Simulation summary

Co on Al's site in luzonite Ga3AlAs4 [P-43m] (an ordered alloy, in the growth that favours it most, with chemical potentials relative to the elements of -0.17 eV for Co and -0.91 eV for Al) was studied in r2SCAN with HSE06 band edges (remark: not converged with the cell's size; not checked against measurements), where its formation energy at the VBM for charge state 0 equals 1.64 eV. A N(i) center in cristobalite-like GeSe2 [I-42d] (in the growth that favours it most, with chemical potentials relative to the elements of -1.03 eV for N) was studied in r2SCAN+rVV10 with HSE06 band edges (remark: a lower state may be missing; an unsure finite-size correction; not checked against measurements), where its formation energy at the VBM for charge state +3 equals 3.13 eV. Within r2SCAN with HSE06 band edges + a polaron self-interaction correction, a B(Sn) center in ordered inverse spinel Zn2SnO4 [P4_122] (in the growth that favours it most, with chemical potentials relative to the elements of -5 eV for B and -3.41 eV for Sn) (remark: not checked against measurements) is found to have a formation energy at the VBM for charge state 0 of 3.00 eV. A Pd(i) center in molybdenite (MoS2) [P6_3/mmc] (in the growth that favours it most, with chemical potentials relative to the elements of -0.01 eV for Pd) was studied in r2SCAN+rVV10 with HSE06 band edges (remark: a lower state may be missing; the defect may not keep this charge in a larger cell; not checked against measurements), where its formation energy at the VBM for charge state -1 equals 3.13 eV. Within r2SCAN+rVV10 with HSE06 band edges, a Sb(Cd) center in zinc-blende CdTe [F-43m] (in the growth that favours it most, with chemical potentials relative to the elements of 0 eV for Sb and -0.81 eV for Cd) (remark: the defect may not keep this charge in a larger cell; an unsure finite-size correction; not checked against measurements) is found to have a formation energy at the VBM for charge state +3 of 0.77 eV. A S(O) center in alpha-quartz SiO2 [P3_221] (with the pure elements as reservoirs) was studied in HSE06 (remark: not checked against measurements), where its formation energy at the VBM for charge state +2 equals 1.95 eV. Within r2SCAN+rVV10 with HSE06 band edges, Au on Sb's site in BiSbTe3 [P2/m] (an ordered alloy, with chemical potentials relative to the elements of 0 eV for Au and 0 eV for Sb) (remark: an unsure finite-size correction; not checked against measurements) is found to have a formation energy at the VBM for charge state -2 of 1.09 eV and a midgap formation energy of 0.48 eV. Within r2SCAN with HSE06 band edges, a Ta(Mg) center in MgAl2O4 spinel (in the growth that favours it most, with chemical potentials relative to the elements of 0 eV for Ta and -1.84 eV for Mg) (remark: an unsure finite-size correction; not checked against measurements) is found to have a formation energy at the VBM for charge state +3 of -9.27 eV and a midgap formation energy of 1.50 eV. A Sn(Se) center in orthorhombic Sb2Se3 [Pnma] (on the 4c site with 3 Sb neighbours at a mean 2.87 Å, in the growth that favours it most, with chemical potentials relative to the elements of -0.47 eV for Sn and -0.48 eV for Se) was studied in r2SCAN+rVV10 with HSE06 band edges (remark: not checked against measurements), where its formation energy at the VBM for charge state +4 equals -1.05 eV, its formation energy at the VBM for charge state +3 equals -0.24 eV, its formation energy at the VBM for charge state +2 equals 0.12 eV, its formation energy at the VBM for charge state +1 equals 0.95 eV, its formation energy at the VBM for charge state 0 equals 1.31 eV and its midgap formation energy equals 1.31 eV. A Sb(Bi) center in rhombohedral Bi2Se3 (in the growth that favours it most, with chemical potentials relative to the elements of 0 eV for Sb and -0.37 eV for Bi) was studied in r2SCAN+rVV10 with HSE06 band edges (remark: not checked against measurements), where its formation energy at the VBM for charge state 0 equals 0.04 eV and its midgap formation energy equals 0.04 eV. A N(i) center in rutile GeO2 [P4_2/mnm] (with the pure elements as reservoirs) was studied in HSE06 (remark: a lower state may be missing; not checked against measurements), where its formation energy at the VBM for charge state +3 equals 1.37 eV. Within HSE06, a Sb(Se) center in orthorhombic GeSe (with the pure elements as reservoirs) (remark: not checked against measurements) is found to have a formation energy at the VBM for charge state +1 of 1.71 eV. Sn on Zn's site in MgZn3Se4 [P-43m] (an ordered alloy, in the growth that favours it most, with chemical potentials relative to the elements of 0 eV for Sn and -0.79 eV for Zn) was studied in r2SCAN with HSE06 band edges (remark: not checked against measurements), where its formation energy at the VBM for charge state +2 equals -1.35 eV, its formation energy at the VBM for charge state +1 equals -0.19 eV, its formation energy at the VBM for charge state 0 equals 1.37 eV, its formation energy at the VBM for charge state -1 equals 4.58 eV, its formation energy at the VBM for charge state -2 equals 7.52 eV and its midgap formation energy equals 1.13 eV. A P(Se) center in MgZnSe2 [P-4m2] (an ordered alloy, with the pure elements as reservoirs) was studied in HSE06 (remark: not checked against measurements), where its formation energy at the VBM for charge state -1 equals 3.74 eV. A Co(In) center in InAlP2 [P-4m2] (in the growth that favours it most, with chemical potentials relative to the elements of -0.38 eV for Co and -0.1 eV for In) was studied in r2SCAN with HSE06 band edges (remark: the defect may not keep this charge in a larger cell; an unsure finite-size correction; not checked against measurements), where its formation energy at the VBM for charge state -3 equals 7.91 eV. Ca on Zr's site in HfZrO4 [Cmmm] (in the growth that favours it most, with chemical potentials relative to the elements of -5.74 eV for Ca and -9.04 eV for Zr) was studied in r2SCAN with HSE06 band edges (remark: the host itself is unstable; the chemical potentials are unsure; not checked against measurements), where its formation energy at the VBM for charge state 0 equals 4.37 eV, its formation energy at the VBM for charge state -2 equals 5.26 eV and its midgap formation energy equals -0.04 eV.